DFT results

Calculations on MoScO2 (No. 2) with r2SCAN yield a mean atomic volume of 12 Å³ per atom.
With r2SCAN+U, we obtain for KNiAl2(PO4)3·2H2O (No. 15) a shear modulus of 41 GPa and a tensile modulus of 105 GPa.
With r2SCAN+rVV10, we obtain for TiAl2S4 (No. 156) a net magnetic moment μ of 0.0 μB per atom.
Calculations on V3NiSb5 (Cmc21) with r2SCAN+rVV10 yield a net magnetic moment μ of 0.0 μB per atom.
Calculations on Bi4Ag2PdLa2 (No. 129) with r2SCAN+rVV10 yield a mean atomic volume of 27 Å³ per atom.
With r2SCAN+U, we obtain for La3Cu2InO9 (P-3c1) a largest atomic magnetic moment of 0.89 Bohr magnetons, a volume magnetization μ0M of 0.00 T and a FM stabilisation energy against the most favourable competing order of -237 meV per magnetic atom.
Calculations on VSnPt2Se6 (No. 1) with r2SCAN+rVV10 yield a mean atomic volume of 21 Å³ per atom.
Calculations on Cu4RbCsF12 (No. 5) with r2SCAN+U+rVV10 yield a net magnetic moment μ of 0.0 μB per atom.
Calculations on NbSe (No. 11) (ISPIN = 1) with r2SCAN+rVV10 yield a ρ of 7.15 g cm⁻³, a cohesion energy of 5.44 eV per atom and a density of states at the Fermi level of 0.524 per eV per atom.
Calculations on Ni4ZnO8 (No. 166) with HSE06 yield a calculated E_gap of 1.6 eV.
Calculations on Ni3CuNaO8 (No. 194) with r2SCAN+U yield a ρ of 4.18 g cm⁻³ and an energy above the convex hull of competing phases of 53 meV/atom.
In experiments on BiPO4 (P21/m), the density is 6.323 g/cm³. Calculations on BiPO4 (P213) with r2SCAN yield a ρ of 6.38 g cm⁻³, an energy above the convex hull of competing phases of 22 meV/atom and a cohesion energy of 4.90 eV per atom.